First-principles data

compound & symmetry & system & functional & volume [Å³/atom] \\
\hline
Cu4AuZr & No. 216 & (111) plane strained biaxially by +1.6% & DFT-HSE06 & 14.3 \\
Zn2InZr & No. 123 & - & DFT (LDA) & 17.2 \\